- Sr₂Ac₂O₅ (Cmce): HSE06 atomic volume 17.0 Å³ per atom
- Y₄GeSe₃(100) surface (I4/mmm): r²SCAN workfunction 2.77 eV
- bixbyite In₂O₃, point defect Zn_In: the study of a defect in DD-RSH-CAM (with r²SCAN's lattice and size correction) depth of the defect donor level below the conduction band edge (DD-RSH-CAM functional) 1.68 eV, defect acceptor level above the VBM (DD-RSH-CAM) 2.02 eV, min(E_T − E_V, E_C − E_T) for the deepest defect level in DD-RSH-CAM 1.68 eV
- ordered Ba₁.₅Ca₀.₅Zn (P4mm): r²SCAN+rVV10, for its lowest face surface energy γ 0.35 J m⁻², work function 2.70 eV
- Ga₂Ti₂O₇ (P2₁/c): HSE06 with spin-orbit coupling where it matters, at 300 K m*_DOS,e (HSE06) 6.51 mₑ
- La₂Zr₂O₇ (Fd3̄m): G0W0@r²SCAN computed E_g,dir − E_g (G0W0, no excitonic effects) 0.03 eV
- YZr₃N₄ (Pm3̄m): r²SCAN magnetic moment 0.00 μ_B/atom
- Ta₂MoBe₂(101) surface (P4/mbm): r²SCAN surface energy 3.40 J m⁻²
- TaW (Cmmm), (010) surface: r²SCAN workfunction 4.87 eV
- Ba₆CeO₈ (Fm3̄m): r²SCAN E_form -2.97 eV/atom
- HfNb2C2 (R-3m): r²SCAN+rVV10 magnetic moment 0.00 μ_B/atom
- Fe₃Co₄Al (P4/mmm): r²SCAN K_0 203 GPa
- Hf₁₅SiO₃₂ (P1): r²SCAN computed E_g 4.75 eV
- SrCuScTe3 (Cmcm): r²SCAN+rVV10 hydrogenic donor binding energy 29.3 meV, effective donor Bohr radius a_D 12.3 angstrom, total (electronic + ionic) dielectric constant ε_0 for screening of a point charge 19.8
- Cu₁₆Cd₇NiSn₈Te₁₆S₁₆ (Fmm2): r²SCAN+rVV10 E_form -0.33 eV/atom
- chalcopyrite CuInTe₂(110) surface: r²SCAN surface energy 0.35 J m⁻²
- La₃Ni₃Sn₄ (I4̄3d): r²SCAN E_form -0.59 eV/atom
- SrB2O4 (Pbcn): HSE06 with spin-orbit coupling where it matters, at 300 K m*_DOS,h (HSE06) 5.21 mₑ
- LiNbO3-type ZnSnO₃ (R3c), point defect V_O⁰, under oxygen-rich conditions: r²SCAN formation enthalpy 4.32 eV
- La₃Ni₂Cu₃ (Cmcm): r²SCAN density 7.20 g/cc, energy relative to the most stable decomposition products 4 meV atom⁻¹, crystal binding energy relative to isolated atoms 4.32 eV/atom, DOS at E_F 0.63 per eV per atom
- Zr₄Ti₃(123̄3) surface (P6₃/m): r²SCAN surface energy 1.94 J m⁻²
- AuBe5-type LuCu₅: r²SCAN, from the Fermi surface mean plasma frequency 4.10 eV
- In31TiTe16S32 (P1): r²SCAN+rVV10 K_0 20 GPa
- zinc-blende GaP (F4̄3m): r²SCAN computed E_g^dir 2.36 eV; vs expt.: smallest direct gap 2.77 eV (E0 transition)